| Crystal | System | Functional | Remark | Result |
|---|---|---|---|---|
| hydroxylated (-111) face of monoclinic-phase HfO2 bearing 2.3 terminal and 2.3 bridging OH groups per square nanometer | C atom (bonded to 3 H and C; one of 6 alike) of intact adsorbed 2,2,6,6-tetramethyl-3,5-heptanedione (enol), adsorbate coverage of 0.57 per nm² | r2SCAN on r2SCAN+rVV10 geometries | at best metastable, as a reacted form is lower | Bader charge on C in the ground state 0.02 e; Bader atomic charge q(C) in the core-hole final state, hole charge counted -1.09 e; adsorbate Bader electron gain in the core-hole state (overstates charge transfer) 0.08; CLS_max − CLS_min for C 1s over like atoms (initial state) 0.42 eV |
| a-SiO2 functionalized with OH at 4.1 groups/nm² | C atom (in C12H33HfN4; bonded to 3 H and N; C-N 1.44 Å; one of 3 alike) of reacted Hf(NEtMe)4 (turned into C12H33HfN4 (with H from the slab, on O)), adsorbate coverage of 0.69 per nm² | PBEsol ΔSCF on r2SCAN+rVV10 geometries | not checked against measurements; one small patch, and a learned potential made the glass; the surface is metastable, as it has a lower form; other products may be lower | core-level C 1s binding-energy shift relative to C bonded to 3 H and N in gaseous Hf(NEtMe)4, a mean over 4 such atoms -0.78 eV |